DFT results

| formula | symmetry | method | result |
|---|---|---|---|
| C10H8Br2Fe | P21 | r²SCAN+rVV10 | average partial charge on iron by Bader partitioning 0.84 e; average partial charge on carbon by Bader partitioning -0.14 e; average partial charge on hydrogen by Bader partitioning 0.09 e; average partial charge on bromine by Bader partitioning -0.07 e |
| Sr$_2$SnS$_4$ | Pnma | r²SCAN+rVV10 | average partial charge on strontium by Bader partitioning 1.57 e; average partial charge on tin by Bader partitioning 1.61 e; average partial charge on sulfur by Bader partitioning -1.19 e |
| VCu3Zn2 | P4/mmm | r²SCAN | average partial charge on vanadium by Bader partitioning 0.75 e; average partial charge on copper by Bader partitioning -0.34 e; average partial charge on zinc by Bader partitioning 0.14 e |
| NiRuRhIr | R3m | r²SCAN | average partial charge on nickel by Bader partitioning 0.22 e; average partial charge on ruthenium by Bader partitioning 0.18 e; average partial charge on rhodium by Bader partitioning -0.16 e; average partial charge on iridium by Bader partitioning -0.24 e |
| Sc$_2$Zr$_3$Ni$_4$ | P2$_1$/c | r²SCAN | average partial charge on scandium by Bader partitioning 1.53 e; average partial charge on zirconium by Bader partitioning 1.22 e; average partial charge on nickel by Bader partitioning -1.68 e |
| Ti$_3$MoIn$_2$ | Cmmm | r²SCAN | average partial charge on titanium by Bader partitioning 1.04 e; average partial charge on molybdenum by Bader partitioning -1.29 e; average partial charge on indium by Bader partitioning -0.91 e |
| Y$_3$Sb$_2$Se | P$\bar{3}$m1 | r²SCAN+rVV10 | average partial charge on yttrium by Bader partitioning 1.73 e; average partial charge on antimony by Bader partitioning -1.80 e; average partial charge on selenium by Bader partitioning -1.59 e |
| YBiCr$_2$O$_8$ | F222 | r²SCAN+U | average partial charge on yttrium by Bader partitioning 2.32 e; average partial charge on bismuth by Bader partitioning 2.15 e; average partial charge on chromium by Bader partitioning 2.10 e; average partial charge on oxygen by Bader partitioning -1.08 e |
| Ca$_2$CoC | I$\bar{4}$2d | r²SCAN | average partial charge on calcium by Bader partitioning 1.22 e; average partial charge on cobalt by Bader partitioning -0.73 e; average partial charge on carbon by Bader partitioning -1.68 e |
| Y$_3$Pd$_3$Cu$_2$ | Cmcm | r²SCAN | average partial charge on yttrium by Bader partitioning 1.68 e; average partial charge on palladium by Bader partitioning -1.29 e; average partial charge on copper by Bader partitioning -0.59 e |
| Sc$_3$CoPt | P$\bar{1}$ | r²SCAN | average partial charge on scandium by Bader partitioning 1.45 e; average partial charge on cobalt by Bader partitioning -1.77 e; average partial charge on platinum by Bader partitioning -2.58 e |
| Mn$_2$FeNiN | P4/mmm | r²SCAN | average partial charge on manganese by Bader partitioning 0.81 e; average partial charge on iron by Bader partitioning 0.61 e; average partial charge on nickel by Bader partitioning -0.59 e; average partial charge on nitrogen by Bader partitioning -1.64 e |